otherwise bare Si0.5Ge0.5(001)-2×1 surface, biaxially strained by −2.0% to match the in-plane lattice of Si, reaction In(CH3)2* → InCH3* + CH3* (decomposition of an adsorbed fragment; the group's CH3 moves to a surface Si atom that is three or more bonds from its site, and its In atom bonds to a surface Si atom that is two bonds from its site) at the two atoms of one dimer (Si-In(CH3)2 and Si-CH3), lateral cell area of 2.36 nm²; RPBE//r2SCAN+rVV10 (remark: not checked against measurements; a state with two lone dangling bonds may have a lower, spin-polarized form; one random arrangement of the alloy; the initial surface has a lower form); reaction energy -1.19 eV
tetragonal strontium titanium trioxide, Na–H complex (Na_Sr–H_i), charge 0, atom: Na with 1 H at 2.21 Å, 10 O at 2.41 to 3.05 Å and 2 Ti at 3.05 to 3.07 Å, part of the defect; PBEsol ΔSCF on r2SCAN geometries (remark: such values missed their lab check, which had only other elements); Na 1s core-level binding energy shift relative to substitutional Na on the Sr site in charge state -1 -0.14 eV